We ran r²SCAN on Ba₂Mg₂S₃Se in Pmm2 (remark: without LO-TO splitting) and found that its top optical phonon is 334 cm-1.
When MgSr in Pm3̄m is calculated with r²SCAN+D3(BJ)+SOC, the density of states within about 0.2 eV of the Fermi level is 0.866 states/eV per atom and the mean Fermi velocity is 5.180 10⁵ m/s.